First-principles data

MgZn₃O₂S₂ (Pmm2); r²SCAN (remark: doubtful); orientationally averaged effective hole mass (harmonic average): 0.621 m₀
Y₆BiO₁₂ (R3̄), (112̄0) in-plane biaxial strain of -1.5%; r²SCAN; mean atomic volume: 13.7 Å3/atom
In3Ga2AlN6 (P3m1); PBEsol; C33: 308.6 GPa; C44: 57.46 GPa; νH: 0.305; calculated Vickers hardness (empirical relation): 10.63 GPa; polycrystalline P-wave velocity: 6.355 km/s; S-wave velocity of the polycrystalline material: 3.364 km/s
MoCuNi2 (Pmm2); HSE06 (remark: doubtful: it includes the strain energy of another functional's geometry); E_form: 0.25 eV/atom
Hg₂Zn₂S₃Se (P3m1); PET-OMat-S (machine-learned potential); C44: 16.23 GPa; νH: 0.339; polycrystalline P-wave velocity: 3.625 km/s; S-wave velocity of the polycrystalline material: 1.790 km/s; θD from the mean sound velocity: 206.5 K
Y3Sc2Al2N7 (I4/mmm); SevenNet-l3i5 (machine-learned potential); E_form: -1.42 eV/atom
CsRbK₂Se₂ (P4mm); LDA; calculated band gap: 1.64 eV
KBrF6 (R-3m); HSE06; calculated band gap: 5.25 eV